Calculations on gaseous AlMe(OSiH3) (name: methyl(siloxo)aluminium) with binary-encounter-Bethe (BEB) theory on G0W0 levels//ωB97X-D3(BJ) (remark: not checked against measurements) yield a total electron-impact ionization cross section at 50 eV of 12.0 Å², a total electron-impact ionization cross section at 70 eV of 12.3 Å², a total electron-impact ionization cross section at 100 eV of 11.8 Å², a total electron-impact ionization cross section at 200 eV of 9.05 Å², a total electron-impact ionization cross section at 500 eV of 5.18 Å² and a total electron-impact ionization cross section at 1000 eV of 3.11 Å².

Calculations on gaseous PtMe2(PMe3) (name: dimethyl(trimethylphosphine)platinum) with binary-encounter-Bethe (BEB) theory on Hartree-Fock orbitals with an ωB97M-V threshold (remark: not checked against measurements) yield a total electron-impact ionization cross section at 50 eV of 24.0 Å², a total electron-impact ionization cross section at 70 eV of 25.2 Å², a total electron-impact ionization cross section at 100 eV of 24.4 Å², a total electron-impact ionization cross section at 200 eV of 19.2 Å², a total electron-impact ionization cross section at 500 eV of 11.2 Å² and a total electron-impact ionization cross section at 1000 eV of 6.78 Å².

With binary-encounter-Bethe (BEB) theory on G0W0 levels//ωB97X-D3(BJ), we obtain for gaseous InMe2(NMe3) (name: dimethyl(trimethylamine)indium) (remark: not checked against measurements) a total electron-impact ionization cross section at 50 eV of 22.5 Å², a total electron-impact ionization cross section at 70 eV of 23.6 Å², a total electron-impact ionization cross section at 100 eV of 22.8 Å², a total electron-impact ionization cross section at 200 eV of 18.1 Å², a total electron-impact ionization cross section at 500 eV of 10.7 Å² and a total electron-impact ionization cross section at 1000 eV of 6.50 Å².

With binary-encounter-Bethe (BEB) theory on Hartree-Fock orbitals with an ωB97M-V threshold, we obtain for gaseous Sc(allyl)3 (name: tris(allyl)scandium) (remark: not checked against measurements) a total electron-impact ionization cross section at 50 eV of 24.8 Å², a total electron-impact ionization cross section at 70 eV of 26.0 Å², a total electron-impact ionization cross section at 100 eV of 25.1 Å², a total electron-impact ionization cross section at 200 eV of 19.8 Å², a total electron-impact ionization cross section at 500 eV of 11.5 Å² and a total electron-impact ionization cross section at 1000 eV of 6.96 Å².

With binary-encounter-Bethe (BEB) theory on G0W0 levels//ωB97X-D3(BJ), we obtain for gaseous CoH (name: cobalt monohydride) (remark: not checked against measurements) a total electron-impact ionization cross section at 50 eV of 4.52 Å², a total electron-impact ionization cross section at 70 eV of 4.87 Å², a total electron-impact ionization cross section at 100 eV of 5.00 Å², a total electron-impact ionization cross section at 200 eV of 4.54 Å², a total electron-impact ionization cross section at 500 eV of 3.10 Å² and a total electron-impact ionization cross section at 1000 eV of 2.02 Å².

With binary-encounter-Bethe (BEB) theory on G0W0 levels//ωB97X-D3(BJ), we obtain for gaseous SbH(NEtMe)2 (name: bis(ethylmethylamido)hydridoantimony) (remark: not checked against measurements) a total electron-impact ionization cross section at 50 eV of 27.3 Å², a total electron-impact ionization cross section at 70 eV of 28.5 Å², a total electron-impact ionization cross section at 100 eV of 27.3 Å², a total electron-impact ionization cross section at 200 eV of 21.3 Å², a total electron-impact ionization cross section at 500 eV of 12.3 Å² and a total electron-impact ionization cross section at 1000 eV of 7.39 Å².

Calculations on gaseous Al(iPr)Cl (name: chloro(isopropyl)aluminium) with binary-encounter-Bethe (BEB) theory on G0W0 levels//ωB97X-D3(BJ) (remark: not checked against measurements) yield a total electron-impact ionization cross section at 50 eV of 15.5 Å², a total electron-impact ionization cross section at 70 eV of 15.9 Å², a total electron-impact ionization cross section at 100 eV of 15.1 Å², a total electron-impact ionization cross section at 200 eV of 11.5 Å², a total electron-impact ionization cross section at 500 eV of 6.52 Å² and a total electron-impact ionization cross section at 1000 eV of 3.90 Å².

With binary-encounter-Bethe (BEB) theory on G0W0 levels//ωB97X-D3(BJ), we obtain for gaseous ZrCp2Me (name: bis(cyclopentadienyl)(methyl)zirconium) (remark: not checked against measurements) a total electron-impact ionization cross section at 50 eV of 32.7 Å², a total electron-impact ionization cross section at 70 eV of 33.9 Å², a total electron-impact ionization cross section at 100 eV of 32.5 Å², a total electron-impact ionization cross section at 200 eV of 25.2 Å², a total electron-impact ionization cross section at 500 eV of 14.6 Å² and a total electron-impact ionization cross section at 1000 eV of 8.79 Å².

Calculations on gaseous Rh(CO)3 (name: tricarbonylrhodium) with binary-encounter-Bethe (BEB) theory on G0W0 levels//ωB97X-D3(BJ) (remark: not checked against measurements) yield a total electron-impact ionization cross section at 50 eV of 14.0 Å², a total electron-impact ionization cross section at 70 eV of 15.3 Å², a total electron-impact ionization cross section at 100 eV of 15.4 Å², a total electron-impact ionization cross section at 200 eV of 13.0 Å², a total electron-impact ionization cross section at 500 eV of 8.03 Å² and a total electron-impact ionization cross section at 1000 eV of 4.98 Å².

With binary-encounter-Bethe (BEB) theory on G0W0 levels//ωB97X-D3(BJ), we obtain for gaseous Ti(NMe2)3 (name: tris(dimethylamido)titanium) (remark: not checked against measurements) a total electron-impact ionization cross section at 50 eV of 29.7 Å², a total electron-impact ionization cross section at 70 eV of 31.2 Å², a total electron-impact ionization cross section at 100 eV of 30.3 Å², a total electron-impact ionization cross section at 200 eV of 24.0 Å², a total electron-impact ionization cross section at 500 eV of 14.1 Å² and a total electron-impact ionization cross section at 1000 eV of 8.54 Å².

Calculations on gaseous Cu(PH3) (name: (phosphine)copper) with binary-encounter-Bethe (BEB) theory on G0W0 levels//ωB97X-D3(BJ) (remark: not checked against measurements) yield a total electron-impact ionization cross section at 50 eV of 9.61 Å², a total electron-impact ionization cross section at 70 eV of 9.87 Å², a total electron-impact ionization cross section at 100 eV of 9.59 Å², a total electron-impact ionization cross section at 200 eV of 8.01 Å², a total electron-impact ionization cross section at 500 eV of 5.20 Å² and a total electron-impact ionization cross section at 1000 eV of 3.34 Å².

With binary-encounter-Bethe (BEB) theory on Hartree-Fock orbitals with an ωB97M-V threshold, we obtain for gaseous GaMe2(iPr-amd) (name: (N,N'-diisopropylacetamidinato)dimethylgallium) (remark: not checked against measurements) a total electron-impact ionization cross section at 50 eV of 30.5 Å², a total electron-impact ionization cross section at 70 eV of 32.7 Å², a total electron-impact ionization cross section at 100 eV of 32.1 Å², a total electron-impact ionization cross section at 200 eV of 25.8 Å², a total electron-impact ionization cross section at 500 eV of 15.4 Å² and a total electron-impact ionization cross section at 1000 eV of 9.41 Å².

With binary-encounter-Bethe (BEB) theory on G0W0 levels//ωB97X-D3(BJ), we obtain for gaseous Mo(PhEt) (name: (ethylbenzene)molybdenum) (remark: not checked against measurements) a total electron-impact ionization cross section at 50 eV of 30.3 Å², a total electron-impact ionization cross section at 70 eV of 30.9 Å², a total electron-impact ionization cross section at 100 eV of 29.3 Å², a total electron-impact ionization cross section at 200 eV of 22.6 Å², a total electron-impact ionization cross section at 500 eV of 13.0 Å² and a total electron-impact ionization cross section at 1000 eV of 7.80 Å².

With binary-encounter-Bethe (BEB) theory on G0W0 levels//ωB97X-D3(BJ), we obtain for gaseous CdMe (name: methylcadmium) (remark: not checked against measurements) a total electron-impact ionization cross section at 50 eV of 8.28 Å², a total electron-impact ionization cross section at 70 eV of 8.60 Å², a total electron-impact ionization cross section at 100 eV of 8.34 Å², a total electron-impact ionization cross section at 200 eV of 6.75 Å², a total electron-impact ionization cross section at 500 eV of 4.10 Å² and a total electron-impact ionization cross section at 1000 eV of 2.53 Å².

With binary-encounter-Bethe (BEB) theory on Hartree-Fock orbitals with an ωB97M-V threshold, we obtain for gaseous Co(NH2)(cod) (name: amido(1,5-cyclooctadiene)cobalt) (remark: not checked against measurements) a total electron-impact ionization cross section at 50 eV of 22.2 Å², a total electron-impact ionization cross section at 70 eV of 24.0 Å², a total electron-impact ionization cross section at 100 eV of 23.8 Å², a total electron-impact ionization cross section at 200 eV of 19.6 Å², a total electron-impact ionization cross section at 500 eV of 11.9 Å² and a total electron-impact ionization cross section at 1000 eV of 7.35 Å².

Calculations on gaseous Pt(CO)2(PMe3) (name: dicarbonyl(trimethylphosphine)platinum) with binary-encounter-Bethe (BEB) theory on G0W0 levels//ωB97X-D3(BJ) (remark: not checked against measurements) yield a total electron-impact ionization cross section at 50 eV of 25.6 Å², a total electron-impact ionization cross section at 70 eV of 27.1 Å², a total electron-impact ionization cross section at 100 eV of 26.4 Å², a total electron-impact ionization cross section at 200 eV of 21.1 Å², a total electron-impact ionization cross section at 500 eV of 12.5 Å² and a total electron-impact ionization cross section at 1000 eV of 7.62 Å².